Relaxed structures from a DFT study of Al on Zn's site in ZnTe (F-43m)

They can include metastable forms and reference structures, such as a clean host or a free molecule. Learned potentials proposed many of the starting structures, and made any amorphous part.

A periodic cell (AlTe128Zn127, charge +1), relaxed in HSE06:
256
Lattice="-12.2927 12.2927 12.2927 12.2927 -12.2927 12.2927 12.2927 12.2927 -12.2927" pbc="T T T"
Zn 12.291 12.291 -12.288
Zn 12.307 9.231 -9.207
Zn 9.23 12.307 -9.208
Te 7.685 7.685 -7.667
Te 13.832 7.684 -7.68
Te 10.76 10.76 -7.679
Te 7.683 13.832 -7.681
Zn 6.146 6.146 -6.124
Zn 12.291 6.151 -6.147
Zn 9.231 9.232 -6.131
Zn 6.151 12.291 -6.147
Te 7.683 4.609 -4.603
Te 4.609 7.684 -4.603
Te 10.758 7.684 -4.606
Te 7.683 10.758 -4.606
Zn 6.143 3.071 -3.067
Zn 12.289 3.077 -3.076
Zn 18.436 3.079 -3.075
Zn 3.071 6.144 -3.067
Zn 9.221 6.149 -3.067
Zn 15.363 6.147 -3.076
Zn 6.148 9.221 -3.067
Zn 12.296 9.222 -3.069
Zn 3.077 12.289 -3.075
Zn 9.221 12.296 -3.069
Zn 6.147 15.364 -3.076
Zn 3.079 18.436 -3.075
Te 7.682 1.536 -1.536
Te 13.826 1.539 -1.537
Te 19.976 1.543 -1.537
Te 4.608 4.608 -1.534
Te 10.756 4.61 -1.536
Te 16.9 4.612 -1.538
Te 1.536 7.683 -1.536
Te 7.684 7.684 -1.534
Te 13.828 7.682 -1.537
Te 4.609 10.756 -1.535
Te 10.759 10.76 -1.535
Te 1.54 13.827 -1.537
Te 7.681 13.829 -1.536
Te 4.612 16.901 -1.538
Te 1.543 19.976 -1.537
Zn 6.146 0 0
Zn 18.439 0.022 0
Zn 3.07 3.071 0.001
Zn 9.221 3.071 -0.001
Zn 15.363 3.079 -0.003
Zn -0.001 6.146 0
Zn 6.146 6.146 0
Zn 12.292 6.146 0
Zn 3.07 9.222 -0.001
Zn 9.221 9.222 0.001
Zn 15.363 9.213 0.003
Zn 6.146 12.293 0
Zn 3.08 15.364 -0.002
Zn 9.213 15.364 0.003
Zn 0.022 18.439 0
Te 1.54 -1.534 1.537
Te 7.681 -1.537 1.537
Te 19.976 -1.522 1.538
Te -1.535 1.539 1.537
Te 4.609 1.536 1.535
Te 10.759 1.532 1.535
Te 16.901 1.542 1.537
Te 1.535 4.61 1.535
Te 7.684 4.608 1.534
Te 13.829 4.61 1.536
Te -1.537 7.682 1.536
Te 4.607 7.684 1.534
Te 10.756 7.683 1.535
Te 16.9 7.68 1.538
Te 1.532 10.76 1.535
Te 7.682 10.756 1.536
Te 13.826 10.753 1.537
Te 4.611 13.829 1.537
Te 10.752 13.827 1.537
Te 1.543 16.902 1.537
Te 7.68 16.901 1.539
Te -1.521 19.977 1.539
Zn 6.147 -3.071 3.076
Zn 18.481 -3.052 3.096
Zn 3.077 0.004 3.075
Zn 9.221 -0.004 3.069
Zn 15.369 0.004 3.069
Zn 0.003 3.077 3.075
Zn 6.148 3.071 3.067
Zn 12.296 3.071 3.069
Zn 18.441 3.079 3.075
Zn -3.071 6.147 3.075
Zn 3.07 6.149 3.067
Zn 9.221 6.143 3.067
Zn 15.363 6.145 3.075
Zn -0.004 9.222 3.069
Zn 6.143 9.221 3.067
Zn 12.289 9.216 3.076
Zn 3.07 12.296 3.069
Zn 9.215 12.289 3.076
Zn 0.004 15.37 3.069
Zn 6.145 15.364 3.076
Zn 3.078 18.442 3.076
Zn -3.052 18.481 3.095
Te 7.681 -4.61 4.611
Te 4.61 -1.533 4.614
Te 10.758 -1.539 4.607
Te 16.903 -1.545 4.602
Te 1.539 1.539 4.612
Te 7.683 1.534 4.606
Te 13.832 1.534 4.607
Te -1.533 4.61 4.613
Te 4.608 4.609 4.603
Te 10.758 4.609 4.606
Te 16.902 4.61 4.61
Te -4.611 7.682 4.61
Te 1.533 7.684 4.606
Te 7.683 7.684 4.603
Te 13.825 7.682 4.614
Te -1.541 10.759 4.606
Te 4.609 10.758 4.606
Te 10.753 10.753 4.613
Te 1.533 13.832 4.607
Te 7.681 13.825 4.614
Te -1.545 16.903 4.601
Te 4.61 16.902 4.61
Zn 6.146 -6.146 6.147
Zn 9.221 -3.077 6.143
Zn 6.15 0.001 6.148
Zn 12.298 -0.006 6.141
Zn -3.071 3.077 6.15
Zn 3.076 3.077 6.142
Zn 9.231 3.061 6.131
Zn 15.369 3.071 6.143
Zn -6.147 6.146 6.146
Zn 6.146 6.147 6.124
Zn 12.291 6.141 6.147
Zn 0 6.151 6.147
Zn -3.078 9.222 6.143
Zn 3.06 9.231 6.131
Zn 9.215 9.215 6.142
Zn 15.363 9.216 6.15
Zn -0.007 12.299 6.141
Zn 6.141 12.291 6.148
Zn 3.07 15.369 6.143
Zn 3.077 -3.071 6.15
Zn 15.369 -3.077 6.151
Zn 0.005 0.006 6.152
Zn 12.287 12.287 6.152
Zn -3.078 15.37 6.151
Zn 9.215 15.363 6.15
Te 7.682 -7.682 7.683
Te 13.826 -7.684 7.687
Te 4.609 -4.611 7.683
Te 10.759 -4.611 7.679
Te 1.539 -1.533 7.686
Te 7.683 -1.54 7.681
Te 13.832 -1.539 7.68
Te -1.534 1.54 7.686
Te 4.609 1.545 7.691
Te 10.76 1.533 7.679
Te 16.903 1.533 7.679
Te -4.611 4.61 7.683
Te 1.544 4.611 7.691
Te 7.684 4.608 7.666
Te 13.832 4.609 7.681
Te -7.683 7.683 7.682
Te -1.541 7.683 7.68
Te 4.607 7.684 7.667
Te 10.748 7.682 7.691
Te 7.682 10.748 7.691
Te -4.612 10.76 7.679
Te 1.531 10.76 7.679
Te 13.826 10.753 7.686
Te -7.684 13.827 7.687
Te -1.541 13.832 7.68
Te 4.609 13.832 7.681
Te 10.753 13.826 7.686
Te 1.532 16.903 7.679
Zn 12.289 -9.222 9.224
Zn 9.221 -6.147 9.217
Zn 6.148 -3.079 9.218
Zn 12.295 -3.077 9.218
Zn 3.076 -0.004 9.223
Zn 9.231 -0.014 9.208
Zn -0.005 3.078 9.223
Zn 6.188 3.052 9.196
Zn 12.307 3.061 9.208
Zn -3.08 6.149 9.218
Zn 9.241 6.104 9.197
Zn 3.051 6.188 9.197
Zn -6.148 9.222 9.217
Zn -0.016 9.231 9.208
Zn 6.103 9.242 9.197
Zn 12.297 9.215 9.224
Zn -9.222 12.289 9.224
Zn -3.078 12.296 9.217
Zn 3.061 12.307 9.208
Zn 9.215 12.297 9.224
Te 10.756 -7.682 10.756
Te 7.684 -4.612 10.755
Te 4.608 -1.543 10.756
Te 10.758 -1.54 10.756
Te 1.544 1.545 10.757
Te 7.683 1.522 10.755
Te -1.544 4.609 10.756
Te 4.619 4.62 10.766
Te 10.771 4.608 10.755
Te -4.613 7.684 10.755
Te 1.52 7.685 10.754
Te 7.672 7.672 10.767
Te 10.748 10.748 10.756
Te -7.682 10.756 10.756
Te -1.541 10.758 10.756
Te 4.608 10.771 10.755
Zn 9.221 -9.213 12.295
Zn 6.146 -6.146 12.292
Zn 9.22 -3.08 12.29
Zn 0 0.001 12.298
Zn 6.146 -0.022 12.293
Zn 12.291 0.001 12.288
Zn 3.049 3.051 12.335
Zn 9.242 3.051 12.25
Zn -6.147 6.146 12.293
Zn -0.022 6.146 12.293
Al 6.145 6.146 12.293
Zn -9.214 9.221 12.296
Zn -3.08 9.221 12.29
Zn 3.05 9.242 12.251
Zn 9.242 9.241 12.335
Zn 0 12.291 12.288
Te 7.684 -7.681 13.831
Te 7.682 -1.543 13.83
Te 4.608 1.522 13.831
Te 10.747 1.545 13.829
Te 1.52 4.608 13.831
Te 7.671 4.62 13.819
Te -7.681 7.684 13.831
Te -1.544 7.683 13.83
Te 4.619 7.672 13.82
Te 1.544 10.748 13.829
Zn 6.143 -3.08 15.368
Zn 3.061 -0.014 15.378
Zn 9.214 -0.005 15.362
Zn -0.016 3.061 15.378
Zn 6.103 3.051 15.389
Zn -3.08 6.144 15.368
Zn 3.05 6.104 15.389
Zn -0.005 9.216 15.362
Te 4.608 -1.54 16.905
Te 1.532 1.533 16.907
Te 7.682 1.545 16.895
Te -1.541 4.609 16.905
Te 4.607 4.608 16.919
Te 1.544 7.682 16.895
Zn 6.141 0.001 18.438
Zn 0 6.142 18.439
Zn 3.061 3.061 18.455
Te 1.532 1.532 23.05

A periodic cell (AlTe128Zn127, charge +1), relaxed in DD-r2SCAN (12.7% exact exchange):
256
Lattice="-12.2229 12.2229 12.2229 12.2229 -12.2229 12.2229 12.2229 12.2229 -12.2229" pbc="T T T"
Zn 12.237 9.178 -9.156
Zn 9.178 12.237 -9.156
Te 7.64 7.641 -7.624
Te 13.753 7.639 -7.637
Te 10.698 10.698 -7.636
Te 7.639 13.754 -7.637
Zn 6.111 6.111 -6.09
Zn 12.222 6.116 -6.112
Zn 9.178 9.178 -6.097
Zn 6.115 12.222 -6.112
Te 7.639 4.583 -4.577
Te 4.582 7.64 -4.577
Te 10.696 7.639 -4.58
Te 7.639 10.697 -4.58
Zn 12.219 3.059 -3.058
Zn 18.331 3.062 -3.057
Zn 15.276 6.112 -3.058
Zn 12.225 9.169 -3.052
Zn 3.059 12.219 -3.058
Zn 9.168 12.226 -3.052
Zn 6.111 15.276 -3.058
Zn 3.061 18.332 -3.057
Zn 6.108 3.054 -3.049
Zn 3.053 6.109 -3.049
Zn 9.168 6.114 -3.05
Zn 6.113 9.169 -3.05
Te 7.639 1.528 -1.527
Te 13.748 1.531 -1.528
Te 19.862 1.534 -1.528
Te 4.581 4.582 -1.525
Te 10.694 4.583 -1.527
Te 16.804 4.586 -1.529
Te 1.527 7.639 -1.527
Te 7.64 7.641 -1.525
Te 13.75 7.638 -1.528
Te 4.583 10.695 -1.527
Te 10.698 10.698 -1.527
Te 1.53 13.748 -1.528
Te 7.637 13.75 -1.528
Te 4.585 16.805 -1.529
Te 1.533 19.863 -1.528
Zn -0.001 -0.001 0.005
Zn 6.111 0 0
Zn 18.334 0.021 0
Zn 3.053 3.053 0.001
Zn 9.169 3.053 -0.001
Zn 15.276 3.062 -0.002
Zn -0.001 6.111 0
Zn 6.111 6.111 0
Zn 12.222 6.111 0
Zn 3.053 9.169 -0.001
Zn 9.169 9.169 0.001
Zn 15.276 9.161 0.003
Zn 6.111 12.223 0
Zn 3.061 15.277 -0.003
Zn 9.16 15.277 0.003
Zn 0.021 18.334 0
Te 1.53 -1.526 1.528
Te 7.637 -1.528 1.528
Te 19.863 -1.513 1.529
Te -1.527 1.531 1.528
Te 4.583 1.528 1.527
Te 10.698 1.524 1.527
Te 16.805 1.534 1.529
Te 1.527 4.583 1.527
Te 7.64 4.582 1.526
Te 13.75 4.585 1.528
Te -1.529 7.638 1.528
Te 4.581 7.641 1.526
Te 10.694 7.639 1.527
Te 16.804 7.637 1.529
Te 1.523 10.698 1.527
Te 7.639 10.695 1.527
Te 13.748 10.692 1.528
Te 10.691 13.748 1.528
Te 4.584 13.75 1.528
Te 1.533 16.806 1.529
Te 7.636 16.805 1.529
Te -1.514 19.863 1.529
Zn 6.113 3.054 3.05
Zn 3.053 6.114 3.05
Zn 9.168 6.109 3.05
Zn 6.108 9.169 3.05
Zn 6.111 -3.054 3.058
Zn 18.374 -3.032 3.08
Zn 3.059 0.003 3.058
Zn 9.168 -0.003 3.052
Zn 15.281 0.005 3.052
Zn 0.002 3.059 3.058
Zn 12.225 3.054 3.052
Zn 18.336 3.062 3.058
Zn -3.054 6.112 3.058
Zn 15.276 6.111 3.058
Zn -0.004 9.169 3.052
Zn 12.219 9.163 3.058
Zn 3.053 12.226 3.052
Zn 9.163 12.22 3.058
Zn 0.004 15.282 3.052
Zn 6.11 15.276 3.058
Zn 3.061 18.337 3.057
Zn -3.033 18.375 3.08
Te 7.637 -4.584 4.584
Te 4.583 -1.524 4.587
Te 10.697 -1.53 4.581
Te 16.805 -1.535 4.577
Te 1.529 1.53 4.586
Te 7.639 1.526 4.58
Te 13.752 1.525 4.581
Te -1.525 4.584 4.587
Te 4.582 4.583 4.577
Te 10.696 4.583 4.58
Te 16.806 4.585 4.584
Te -4.584 7.638 4.584
Te 1.525 7.64 4.58
Te 7.639 7.64 4.577
Te 13.746 7.639 4.587
Te -1.531 10.697 4.581
Te 4.582 10.697 4.58
Te 10.692 10.692 4.586
Te 7.638 13.747 4.587
Te 1.525 13.753 4.581
Te -1.535 16.806 4.577
Te 4.584 16.806 4.584
Zn 6.111 -6.112 6.111
Zn 3.059 -3.054 6.115
Zn 9.168 -3.06 6.108
Zn 15.281 -3.059 6.117
Zn 0.004 0.005 6.116
Zn 6.115 0 6.112
Zn 12.227 -0.005 6.106
Zn 9.178 3.044 6.097
Zn -3.055 3.059 6.115
Zn 3.058 3.059 6.106
Zn 15.281 3.054 6.108
Zn -6.112 6.111 6.112
Zn 0 6.116 6.112
Zn 6.111 6.111 6.09
Zn 12.222 6.107 6.112
Zn -3.06 9.169 6.108
Zn 3.043 9.178 6.097
Zn 9.163 9.164 6.106
Zn 15.276 9.163 6.115
Zn -0.006 12.228 6.107
Zn 6.106 12.222 6.112
Zn 12.217 12.218 6.116
Zn -3.06 15.282 6.117
Zn 3.053 15.282 6.108
Zn 9.163 15.276 6.115
Te 7.639 -7.638 7.639
Te 13.748 -7.64 7.643
Te 4.583 -4.585 7.639
Te 10.698 -4.584 7.636
Te 1.529 -1.526 7.642
Te 7.639 -1.531 7.637
Te 13.752 -1.53 7.637
Te -1.526 1.53 7.642
Te 4.583 1.534 7.646
Te 10.698 1.524 7.636
Te 16.806 1.524 7.636
Te -4.585 4.583 7.639
Te 1.534 4.583 7.646
Te 7.64 4.582 7.624
Te 13.753 4.583 7.637
Te -7.639 7.639 7.639
Te -1.532 7.64 7.637
Te 4.581 7.641 7.624
Te 10.688 7.639 7.646
Te -4.585 10.699 7.636
Te 1.524 10.698 7.636
Te 7.639 10.688 7.646
Te 13.747 10.692 7.642
Te -7.64 13.748 7.643
Te 10.692 13.748 7.642
Te -1.531 13.753 7.637
Te 4.582 13.754 7.637
Te 1.524 16.807 7.636
Zn 6.152 3.032 9.143
Zn 9.19 6.07 9.143
Zn 3.031 6.152 9.143
Zn 6.07 9.191 9.143
Zn 12.219 -9.169 9.171
Zn 9.169 -6.112 9.165
Zn 6.113 -3.062 9.165
Zn 12.225 -3.059 9.165
Zn 3.058 -0.005 9.171
Zn 9.178 -0.015 9.156
Zn 12.237 3.044 9.156
Zn -0.006 3.059 9.171
Zn -3.063 6.114 9.165
Zn -6.113 9.169 9.165
Zn -0.015 9.178 9.156
Zn 12.227 9.164 9.171
Zn -9.17 12.22 9.171
Zn -3.06 12.226 9.165
Zn 3.044 12.237 9.156
Zn 9.163 12.228 9.171
Te 10.694 -7.638 10.695
Te 7.64 -4.586 10.694
Te 4.582 -1.534 10.694
Te 10.696 -1.531 10.695
Te 1.534 1.534 10.695
Te 7.64 1.513 10.694
Te -1.535 4.583 10.694
Te 4.588 4.588 10.7
Te 10.709 4.582 10.694
Te -4.587 7.64 10.694
Te 1.512 7.641 10.694
Te 7.634 7.634 10.7
Te -7.639 10.695 10.695
Te -1.532 10.697 10.695
Te 4.581 10.71 10.694
Te 10.688 10.688 10.695
Zn 9.168 -9.161 12.226
Zn 6.111 -6.111 12.223
Zn 9.168 -3.062 12.22
Zn 0 0 12.228
Zn 6.111 -0.022 12.223
Zn 12.222 0 12.218
Zn 9.19 3.032 12.182
Zn -6.112 6.111 12.223
Zn -0.022 6.111 12.223
Al 6.111 6.111 12.223
Zn -9.162 9.169 12.225
Zn -3.063 9.169 12.22
Zn 3.031 9.191 12.182
Zn 0 12.222 12.218
Zn 3.031 3.032 12.264
Zn 9.19 9.191 12.264
Te 7.634 4.588 13.746
Te 4.588 7.634 13.746
Te 7.64 -7.637 13.752
Te 7.639 -1.534 13.751
Te 4.581 1.513 13.752
Te 10.688 1.534 13.751
Te 1.512 4.582 13.752
Te -7.638 7.641 13.752
Te -1.535 7.64 13.751
Te 1.534 10.688 13.751
Zn 6.108 -3.062 15.28
Zn 3.044 -0.015 15.29
Zn 9.163 -0.005 15.275
Zn -0.015 3.044 15.29
Zn 6.07 3.032 15.303
Zn -3.063 6.109 15.28
Zn 3.031 6.07 15.303
Zn -0.006 9.164 15.275
Te 4.582 -1.531 16.809
Te 1.524 1.524 16.81
Te 7.639 1.534 16.8
Te -1.532 4.583 16.809
Te 4.581 4.582 16.822
Te 1.534 7.639 16.8
Zn 6.106 0 18.334
Zn 3.044 3.044 18.349
Zn 0 6.107 18.334
Te 1.523 1.524 22.919

A periodic cell (AlTe128Zn127, charge +1), relaxed in r2SCAN:
256
Lattice="-12.2286 12.2286 12.2286 12.2286 -12.2286 12.2286 12.2286 12.2286 -12.2286" pbc="T T T"
Zn 12.242 9.183 -9.16
Zn 9.182 12.243 -9.16
Te 7.644 7.644 -7.627
Te 13.76 7.643 -7.641
Te 10.703 10.703 -7.639
Te 7.643 13.76 -7.641
Zn 6.113 6.114 -6.093
Zn 12.228 6.119 -6.114
Zn 9.182 9.183 -6.1
Zn 6.118 12.228 -6.115
Te 7.643 4.585 -4.579
Te 4.584 7.643 -4.579
Te 10.701 7.643 -4.582
Te 7.642 10.702 -4.582
Zn 6.111 3.055 -3.051
Zn 12.225 3.061 -3.059
Zn 18.34 3.063 -3.059
Zn 3.055 6.112 -3.051
Zn 9.172 6.117 -3.051
Zn 15.283 6.115 -3.059
Zn 6.116 9.173 -3.051
Zn 12.231 9.173 -3.053
Zn 3.06 12.225 -3.059
Zn 9.173 12.232 -3.053
Zn 6.114 15.283 -3.059
Zn 3.062 18.34 -3.059
Te 7.642 1.528 -1.527
Te 13.754 1.532 -1.529
Te 19.871 1.535 -1.529
Te 4.584 4.584 -1.526
Te 10.7 4.586 -1.527
Te 16.812 4.588 -1.53
Te 1.528 7.643 -1.527
Te 7.643 7.644 -1.526
Te 13.756 7.642 -1.529
Te 4.585 10.7 -1.527
Te 10.703 10.703 -1.528
Te 1.531 13.755 -1.529
Te 7.641 13.757 -1.529
Te 4.587 16.813 -1.53
Te 1.534 19.872 -1.529
Zn -0.001 0 0.005
Zn 6.114 0 0
Zn 18.342 0.021 0
Zn 3.054 3.055 0.001
Zn 9.173 3.055 -0.001
Zn 15.283 3.063 -0.003
Zn -0.001 6.114 0
Zn 6.113 6.114 0
Zn 12.228 6.114 0
Zn 3.054 9.174 -0.001
Zn 9.173 9.174 0.001
Zn 15.283 9.165 0.003
Zn 6.113 12.229 0
Zn 3.062 15.284 -0.003
Zn 9.165 15.284 0.003
Zn 0.021 18.343 0
Te 1.531 -1.527 1.529
Te 7.641 -1.529 1.529
Te 19.872 -1.513 1.53
Te -1.527 1.532 1.529
Te 4.585 1.528 1.528
Te 10.703 1.525 1.528
Te 16.813 1.535 1.529
Te 1.527 4.586 1.528
Te 7.643 4.584 1.526
Te 13.756 4.587 1.529
Te -1.529 7.642 1.529
Te 4.584 7.644 1.526
Te 10.7 7.643 1.528
Te 16.812 7.641 1.53
Te 1.524 10.703 1.528
Te 7.642 10.7 1.528
Te 13.754 10.697 1.529
Te 4.586 13.757 1.529
Te 10.696 13.755 1.529
Te 1.534 16.814 1.529
Te 7.64 16.813 1.53
Te -1.514 19.873 1.53
Zn 6.114 -3.055 3.059
Zn 18.383 -3.033 3.082
Zn 3.06 0.003 3.059
Zn 9.173 -0.003 3.053
Zn 15.288 0.005 3.054
Zn 0.002 3.061 3.059
Zn 6.116 3.055 3.051
Zn 12.231 3.055 3.053
Zn 18.345 3.063 3.059
Zn -3.056 6.115 3.059
Zn 3.055 6.117 3.051
Zn 9.172 6.112 3.051
Zn 15.283 6.114 3.059
Zn -0.004 9.174 3.053
Zn 6.111 9.173 3.051
Zn 12.225 9.168 3.059
Zn 3.054 12.232 3.053
Zn 9.167 12.225 3.059
Zn 0.004 15.289 3.054
Zn 6.113 15.283 3.059
Zn 3.062 18.345 3.059
Zn -3.034 18.384 3.082
Te 7.641 -4.586 4.586
Te 4.586 -1.525 4.589
Te 10.702 -1.531 4.583
Te 16.813 -1.534 4.58
Te 1.53 1.531 4.588
Te 7.643 1.526 4.582
Te 13.759 1.526 4.583
Te -1.526 4.586 4.589
Te 4.584 4.585 4.579
Te 10.702 4.585 4.582
Te 16.814 4.587 4.586
Te -4.586 7.642 4.586
Te 1.525 7.643 4.582
Te 7.643 7.644 4.579
Te 13.753 7.642 4.589
Te -1.532 10.702 4.584
Te 4.584 10.702 4.582
Te 10.697 10.698 4.588
Te 1.525 13.76 4.584
Te 7.641 13.754 4.589
Te -1.535 16.814 4.58
Te 4.586 16.814 4.586
Zn 6.114 -6.114 6.114
Zn 3.06 -3.055 6.118
Zn 9.173 -3.061 6.111
Zn 15.288 -3.061 6.12
Zn 0.004 0.005 6.119
Zn 6.119 0 6.115
Zn 12.233 -0.005 6.109
Zn 9.182 3.046 6.1
Zn -3.056 3.061 6.118
Zn 3.06 3.06 6.109
Zn 15.289 3.055 6.111
Zn -6.115 6.114 6.114
Zn -0.001 6.119 6.115
Zn 6.113 6.114 6.093
Zn 12.228 6.109 6.115
Zn -3.062 9.174 6.111
Zn 3.045 9.183 6.1
Zn 9.167 9.168 6.109
Zn 15.283 9.168 6.118
Zn -0.006 12.234 6.109
Zn 6.108 12.228 6.115
Zn 12.223 12.224 6.119
Zn -3.061 15.289 6.12
Zn 3.054 15.29 6.111
Zn 9.167 15.284 6.118
Te 7.642 -7.642 7.643
Te 13.754 -7.643 7.647
Te 4.585 -4.587 7.643
Te 10.703 -4.587 7.64
Te 1.53 -1.526 7.645
Te 7.643 -1.532 7.641
Te 13.759 -1.531 7.641
Te -1.527 1.531 7.645
Te 4.584 1.534 7.649
Te 10.703 1.525 7.639
Te 16.814 1.525 7.639
Te -4.588 4.586 7.643
Te 1.533 4.585 7.649
Te 7.644 4.584 7.627
Te 13.76 4.585 7.641
Te -7.643 7.643 7.643
Te -1.533 7.643 7.641
Te 4.583 7.644 7.627
Te 10.694 7.643 7.649
Te -4.587 10.703 7.64
Te 1.524 10.704 7.639
Te 7.643 10.694 7.649
Te 13.754 10.698 7.645
Te -7.644 13.755 7.647
Te -1.532 13.76 7.641
Te 4.584 13.761 7.641
Te 10.697 13.755 7.645
Te 1.524 16.815 7.64
Zn 6.154 3.033 9.147
Zn 9.195 6.073 9.147
Zn 3.032 6.155 9.147
Zn 6.073 9.196 9.147
Zn 12.225 -9.174 9.175
Zn 9.173 -6.115 9.169
Zn 6.116 -3.063 9.17
Zn 12.231 -3.061 9.169
Zn 3.06 -0.005 9.175
Zn 9.182 -0.015 9.16
Zn 12.242 3.046 9.16
Zn -0.006 3.06 9.175
Zn -3.064 6.117 9.17
Zn -6.116 9.174 9.169
Zn -0.015 9.183 9.16
Zn 12.233 9.168 9.175
Zn -9.174 12.225 9.175
Zn -3.062 12.232 9.169
Zn 3.045 12.243 9.16
Zn 9.167 12.234 9.175
Te 10.699 -7.642 10.7
Te 7.643 -4.588 10.699
Te 4.584 -1.535 10.699
Te 10.701 -1.532 10.7
Te 1.533 1.534 10.7
Te 7.644 1.513 10.698
Te -1.536 4.585 10.699
Te 4.586 4.587 10.701
Te 10.715 4.584 10.698
Te -4.589 7.644 10.699
Te 1.512 7.644 10.698
Te 7.641 7.642 10.701
Te -7.643 10.7 10.7
Te -1.533 10.702 10.7
Te 4.583 10.716 10.699
Te 10.694 10.694 10.7
Zn 9.172 -9.166 12.231
Zn 6.114 -6.114 12.229
Zn 9.172 -3.063 12.226
Zn -0.001 0 12.234
Zn 6.114 -0.021 12.229
Zn 12.228 0 12.224
Zn 9.195 3.033 12.188
Zn -6.115 6.114 12.229
Zn -0.022 6.114 12.229
Al 6.113 6.114 12.229
Zn -9.166 9.173 12.231
Zn -3.064 9.173 12.226
Zn 3.032 9.196 12.188
Zn -0.001 12.228 12.224
Zn 3.032 3.032 12.27
Zn 9.195 9.196 12.269
Te 7.643 -7.641 13.759
Te 7.643 -1.535 13.758
Te 4.583 1.513 13.759
Te 10.694 1.534 13.758
Te 1.512 4.584 13.759
Te 7.641 4.587 13.756
Te -7.641 7.644 13.759
Te -1.536 7.643 13.758
Te 4.586 7.642 13.756
Te 1.533 10.694 13.758
Zn 6.111 -3.063 15.288
Zn 3.045 -0.015 15.297
Zn 9.167 -0.005 15.283
Zn -0.015 3.046 15.297
Zn 6.073 3.033 15.31
Zn -3.064 6.112 15.288
Zn 3.032 6.073 15.31
Zn -0.006 9.168 15.283
Te 4.585 -1.532 16.817
Te 1.524 1.525 16.818
Te 7.643 1.534 16.809
Te -1.533 4.585 16.817
Te 4.583 4.584 16.83
Te 1.533 7.643 16.809
Zn 6.109 0 18.343
Zn -0.001 6.109 18.343
Zn 3.045 3.046 18.358
Te 1.524 1.525 22.929
